Simulation summary

Q: What does DFT (LDA) give for a (100) film of CaNiCN (about 9 Å thick (on the ordered crystal's own axes), with Pb for the outermost Ca) (remark: doubtful)?
A: The electronic density of states near the Fermi level (within about 0.2 eV) is 0.302 states/eV per atom.

Task: estimate the MS-B86bl result for Pt substituting for Ir in L12 TaIr3 [Pm-3m] (1 in 24) (remark: doubtful: it includes the strain energy of another functional's geometry).
Answer: substitution energy -0.02 eV

Task: estimate the DFT-PBEsol result for Pb2SnSSe2 [P-3m1].
Answer: cell volume per atom 26.8 Å³ per atom

Q: What does DFT-r2SCAN give for a silver-for-platinum substitution in Cs2PtH4 [P4_2/mnm] (1 in 4)?
A: The unit-cell parameter a is 6.198 Å, the c-axis lattice parameter is 8.877 Å, the mean dopant–neighbour distance over the 4 closest atoms is 1.766 Å and the ΔV/V (per-atom volumes) is 1.213 %.

Task: estimate the r2SCAN+D3(BJ)-ATM result for a neutral Rh-on-Hf antisite in HfRh6Ga [P4/mmm] (32-atom cell).
Answer: electronic density of states near the Fermi level (within about 0.4 eV) 0.874 states/eV per atom

Task: estimate the DFT-HSE06 result for TiNb2Sb [P4_2/mmc].
Answer: electronic density of states near the Fermi level (within about 0.4 eV) 0.810 states/eV per atom

Task: estimate the DFT-HSE06 result for Ni10HgAu [C2/m] (remark: doubtful: the cell isn't fully relaxed).
Answer: computed band gap 0.00 eV

Task: estimate the PET-MAD-S 1.6+D3(BJ) (machine-learned potential) result for Sn2Mo2S5Se3 [Cm].
Answer: bulk elastic modulus 36 GPa